formula  symmetry  functional  result
Mg2AlCr3S8  R-3m  r2SCAN  electron DOS effective mass 5.1 m_0; Nc at 300 K 2.9e+20 per cm³; E(next same-spin CB) − E(lowest CB) 0.01 eV; effective mass (holes) 4.0 m_0; m*_DOS,h 10 m_0; 300 K effective density of valence-band states NV 8e+20 per cm³
C13H10BrClN2PdS  P-1  r2SCAN+rVV10  theoretical VBM–CBM gap 1.58 eV
intermetallic TaVRh  Amm2  r2SCAN  unscreened plasma frequency 2.28 eV; square root of the mean-square Fermi velocity 1.78 ×10⁵ m/s; product of resistivity and mean free path 18.8 ×10⁻¹⁶ Ω m²; minimum plasma energy ħω_p 2.21 eV; highest plasma frequency ωp in any direction 2.33 eV; resistivity–mean free path product along the best axis 17.4 ×10⁻¹⁶ Ω m²
cesium potassium chloride (Cs2KCl3)  P-3m1  r2SCAN+rVV10  average partial charge on cesium by Bader partitioning 0.85 e; average partial charge on potassium by Bader partitioning 0.86 e; average partial charge on chlorine by Bader partitioning -0.85 e
Cs2Te2  Pbam  r2SCAN+rVV10  hole eff. mass (c direction) 0.37 m_0; hole effective mass along the a axis 1.8 m_0; b-axis hole mass mh,b 2.1 m_0
intermetallic YIrSn2  Cmcm  r2SCAN  maximum ρλ over the transport axes 26.8 ×10⁻¹⁶ Ω m²
C4H16N10O6S  P-1  r2SCAN+rVV10  hole effective mass at 4° from the b axis 1.9 m_0; m* of holes at 10° from the normal to (100) 4.3 m_0
Na2NiV2O4F6·2H2O  P21/c  r2SCAN+U  site-projected magnetic moment of Ni 1.70 μB; site-projected magnetic moment of V 0.03 μB
lithium tin bromide (Li2SnBr6)  R-3  r2SCAN + SOC  valence-band spin splitting 0.00 meV; linear-in-k valence-band spin-splitting parameter 0.00 eV Å; CB spin splitting 0.00 meV; spin-splitting coefficient α for conduction electrons 0.00 eV Å
BaGa2Te2S2  Cccm  HSE06  theoretical VBM–CBM gap 2.15 eV
CsNpSeS  P-3m1  r2SCAN+rVV10  effective mass of electrons 0.34 m_0
intermetallic Zr5PtZn4  P4/mmm  r2SCAN  zirconium 4d occupation number per atom 3.4; DOS-weighted average of E − EF over occupied Zr 4d states -2.08 eV; platinum 5d occupation number per atom 8.9; DOS-weighted average of E − EF over occupied Pt 5d states -4.19 eV; zinc 3d occupation number per atom 9.9; DOS-weighted average of E − EF over occupied Zn 3d states -7.44 eV
MoO2(TeO3)  P21/c  r2SCAN + SOC  valence-band spin splitting 0.00 meV; linear-in-k valence-band spin-splitting parameter 0.00 eV Å; CB spin splitting 0.00 meV; spin-splitting coefficient α for conduction electrons 0.00 eV Å
CsCaIBr2  I4/mcm  r2SCAN+rVV10 shifted to the HSE06 gap  lowest photon energy with direct absorption coefficient α_dir ≥ 1 μm⁻¹ 5.71 eV; theoretical onset energy in excess of the band gap Eg 0.13 eV; lowest photon energy with direct absorption coefficient α_dir ≥ 10 μm⁻¹ 5.93 eV; coefficient of direct absorption for 589 nm light 0.00 per μm; theoretical maximum power conversion efficiency of a 0.5 μm thick solar cell from direct absorption 0.0 %
rubidium silver hafnium sulfide (RbAg3HfS4)  P-43m  r2SCAN+rVV10  ∂Eg/∂p 28.9 meV/GPa; theoretical derivative of the band gap with respect to ln V -1.06 eV; theoretical derivative of the smallest direct gap with respect to ln V -0.22 eV; hydrostatic bulk modulus 36.6 GPa
calcium indium aluminum sulfide (Ca2InAlS5)  Cmc21  r2SCAN  effective mass of electrons 0.86 m_0
CsPTeSe3  C2/m  r2SCAN+rVV10  Vzz at the Cs nucleus 4.74 ×10²¹ V/m²; quadrupole asymmetry parameter for cesium 0.66; magnitude of the Cs quadrupole coupling constant 0.393 MHz; highest pure quadrupole resonance frequency of cesium 0.080 MHz; Vzz at the P nucleus -1.64 ×10²¹ V/m²; quadrupole asymmetry parameter for phosphorus 0.46
intermetallic BaMgPd2Zn2  P-3m1  r2SCAN  Vzz at the Zn nucleus 4.19 ×10²¹ V/m²; quadrupole asymmetry parameter for zinc 0.00; magnitude of the Zn quadrupole coupling constant 12.4 MHz; highest pure quadrupole resonance frequency of zinc 3.71 MHz
intermetallic Ca2Pt9Ga6  P6/mmm  r2SCAN  CIE L* 85; CIE 1976 a* coordinate 0.00; CIELAB b* 4; C* (CIELAB color) 4
Hf2NiRhCu2Al2  P-4m2  r2SCAN  hafnium 5d density of states at the Fermi energy per eV per hafnium atom 0.90; nickel 3d density of states at the Fermi energy per eV per nickel atom 0.50; rhodium 4d density of states at the Fermi energy per eV per rhodium atom 0.50; copper 3d density of states at the Fermi energy per eV per copper atom 0.22; aluminum 3p density of states at the Fermi energy per eV per aluminum atom 0.36
scandium hafnium tin carbide (ScHf3Sn2C2)  P3m1  r2SCAN  theoretical energy gap including spin-orbit interaction 0.00 eV
barium tungsten nitride (BaWN3)  C2  r2SCAN  formation energy from the elements -0.75 eV atom⁻¹
CaFe2O(BO3)2  R32  r2SCAN+U  magnetic moment 0.00 μB per atom
cobalt manganese sulfide (Co8MnS8)  Fm-3m  r2SCAN  unscreened plasma frequency 1.53 eV; square root of the mean-square Fermi velocity 1.70 ×10⁵ m/s; product of resistivity and mean free path 39.1 ×10⁻¹⁶ Ω m²; degree of spin polarization of the current 29 %